compound; symmetry; functional; result
YbMn2; Ama2; DFT (r2SCAN); "mean Bader basin volume (Yb) 17.8 Å³; mean Bader basin volume (Mn) 21.3 Å³"
Y2Rh3Au; R-3m; DFT (r2SCAN); "mean Bader basin volume (Y) 15.0 Å³; mean Bader basin volume (Rh) 19.5 Å³; mean Bader basin volume (Au) 21.1 Å³"
CuScSnTe3; C2/m; r2SCAN+rVV10; "mean Bader basin volume (Cu) 16.8 Å³; mean Bader basin volume (Sc) 11.9 Å³; mean Bader basin volume (Sn) 24.4 Å³; mean Bader basin volume (Te) 36.2 Å³"
InIr2Sr2; Immm; DFT (r2SCAN); "mean Bader basin volume (Sr) 19.1 Å³; mean Bader basin volume (Ir) 29.9 Å³; mean Bader basin volume (In) 24.6 Å³"
BiF7Ga2O; Imm2; DFT (r2SCAN); "mean Bader basin volume (Bi) 18.5 Å³; mean Bader basin volume (Ga) 6.7 Å³; mean Bader basin volume (O) 14.9 Å³; mean Bader basin volume (F) 15.4 Å³"
Li2Cr3WO8; Cc; r2SCAN+U; "mean Bader basin volume (Li) 2.9 Å³; mean Bader basin volume (Cr) 7.7 Å³; mean Bader basin volume (W) 9.9 Å³; mean Bader basin volume (O) 12.7 Å³"
C16H16CaO5S; Cmc21; r2SCAN+rVV10; "mean Bader basin volume (Ca) 11.7 Å³; mean Bader basin volume (H) 6.3 Å³; mean Bader basin volume (C) 10.7 Å³; mean Bader basin volume (O) 16.5 Å³; mean Bader basin volume (S) 16.4 Å³"
InS3ScZn; Cmcm; DFT (r2SCAN); "mean Bader basin volume (Zn) 12.0 Å³; mean Bader basin volume (Sc) 10.2 Å³; mean Bader basin volume (In) 27.8 Å³; mean Bader basin volume (S) 28.0 Å³"